{"compound": "bare Nb(110)", "system": "ordered monolayer of the phosphonic acid C18H39O3P (R-PO(OH)2 → RPO3H* + ½ H2, R = octadecyl), 4.34 molecules per nm², 1 per cell", "method": "r²SCAN+rVV10 on rev-vdW-DF2 geometries", "remark": "this kind of calculation missed its lab check; such changes were mostly too negative", "WF shift vs. uncoated substrate [eV]": -2.49}
{"compound": "pristine W(110)", "system": "ordered monolayer of the thiol C6HF5S (R-SH → RS* + ½ H2, R = pentafluorophenyl), 4.04 molecules per nm², 2 per cell", "method": "BEEF-vdW on rev-vdW-DF2 geometries", "remark": "this kind of calculation missed its lab check; such changes were mostly too negative", "WF shift vs. uncoated substrate [eV]": 0.11}
{"compound": "clean hexagonal La₂O₃(0001)", "system": "ordered monolayer of the amine C10H6F17N (R-NH2 → RNH2*, R = 1H,1H,2H,2H-perfluorodecyl), 2.99 molecules per nm², 2 per cell", "method": "BEEF-vdW on rev-vdW-DF2 geometries", "remark": "this kind of calculation missed its lab check; such changes were mostly too negative", "vacuum level shift ΔE_vac on coating, excluding band bending [eV]": -0.22}
{"compound": "bare Co(0001)", "system": "ordered monolayer of the phosphonic acid C12H24F3O3P (R-PO(OH)2 → RPO3H* + ½ H2, R = 12,12,12-trifluorododecyl), 3.81 molecules per nm², 1 per cell", "method": "BEEF-vdW on rev-vdW-DF2 geometries", "remark": "this kind of calculation missed its lab check; such changes were mostly too negative", "WF shift vs. uncoated substrate [eV]": -0.01}